Crystal  Symmetry  Theory  Lattice constant a [Å]  Lattice constant b [Å]  Lattice constant c [Å]  Density [g/cm³]  Mean distance to the nearest neighbour [Å]
orthorhombic Ti3Ta3Si4  Amm2  DFT (r2SCAN)  3.443  9.416  9.460  8.649  2.502